Compound, Theory, Remark, Result
Fddd Sc₂S₃(001) grown on Ia3̄ Dy₂O₃(110), r²SCAN+rVV10 with HSE06 band edges, 4f levels left out, valence-band offset (Sc₂S₃ minus Dy₂O₃) 1.57 eV; conduction-band offset (Sc₂S₃ minus Dy₂O₃) -1.99 eV
monolayer PtSTe stacked on monolayer ZrNCl, HSE06 with r²SCAN's spin-orbit shift, "unreliable, as it has next to no gap", calculated band gap Eg of ZrNCl 2.88 eV; calculated band gap Eg of PtSTe 1.23 eV
rock salt-structured KCl(001)/Ni(111) interface, r²SCAN+rVV10, this method failed a lab check: a work of adhesion's change between two substrates, W_sep 0.430 J/m^2; work of adhesion (limited to the metal's work of cohesion) 0.433 J/m^2; contact angle θ 146 °
"Fm3̄m Al(110)/R3̄m NaHoS₂(101̄4) interface, lattice match 2", r²SCAN+rVV10, this method failed a lab check: work of separation, W_sep 0.703 J/m^2
C2/m MgV2O6(001) on P42/mnm SnO2(100), r²SCAN+rVV10 with HSE06 band edges, -, valence-band offset (MgV₂O₆ minus SnO₂) 0.313 eV; conduction-band offset (MgV₂O₆ minus SnO₂) 1.44 eV
P63/mmc Mg(0001) on F-43m ScAuSn(100), r²SCAN+rVV10, -, shortest film–substrate distance 2.54 Å; interface dipole Δ -0.166 eV
P21/m MoTe2(001) on Pm-3m ZrRu(110), r²SCAN+rVV10, -, W_sep 1.86 J/m^2; shortest film–substrate distance 2.55 Å; work function of MoTe₂ minus that of ZrRu 0.412 eV
Im3̄m Ta(110) on R3̄m RbLaO₂(101̄4), r²SCAN+rVV10 with HSE06 band edges, this method failed a lab check: a barrier's change between two metals on one substrate, Ec − EF at the interface 0.980 eV; EF − Ev at the interface 3.77 eV
"InGaN (In content 12.5%)/InAlN (In content 31.25%) interface, strained to GaN (101̄0)", HSE06 + spin-orbit coupling, -, conduction-band offset (In₀.₃₁₂₅Al₀.₆₈₇₅N minus In₀.₁₂₅Ga₀.₈₇₅N) 0.145 eV; calculated band gap Eg of In₀.₁₂₅Ga₀.₈₇₅N 2.77 eV; calculated band gap Eg of In₀.₃₁₂₅Al₀.₆₈₇₅N 3.02 eV
"Fd-3m Si(110) on I41/amd HfSiO4(101), fit 3", r²SCAN+rVV10, -, W_sep 0.957 J/m^2; shortest film–substrate distance 1.74 Å; interface dipole Δ 1.17 eV
Fm3̄m Pt(111)/P4₂/mnm CoF₂(101) interface, r²SCAN+rVV10, this method failed a lab check: work of separation, W_sep 0.876 J/m^2
P6₃/mmc LiO(112̄0) grown on Pm3̄m SrTiO₃(110), r²SCAN+rVV10 with HSE06 band edges, -, valence-band offset (LiO minus SrTiO₃) -0.215 eV; conduction-band offset (LiO minus SrTiO₃) 0.812 eV
C2/m BiS₂(101̄) grown on P2₁/c Ba₂TiO₄(001), r²SCAN+rVV10 with HSE06 band edges, -, valence-band offset (BiS₂ minus Ba₂TiO₄) 1.89 eV; conduction-band offset (BiS₂ minus Ba₂TiO₄) -2.45 eV
Pnma PtSi(101) on P4/mmm CoPt(100), r²SCAN+rVV10, -, W_sep 3.93 J/m^2; shortest film–substrate distance 2.26 Å; work function of PtSi minus that of CoPt 0.368 eV
R3̄c AlF₃(0001)/Fdd2 PtF₄(100) interface, r²SCAN+rVV10, -, W_sep 1.71 J/m^2; shortest film–substrate distance 1.92 Å; interface dipole Δ 0.423 eV
P2₁/m TaSe₃(101̄)/P4₂/nmc HfO₂(101) interface, r²SCAN+rVV10, -, shortest film–substrate distance 3.15 Å; interface dipole Δ -0.460 eV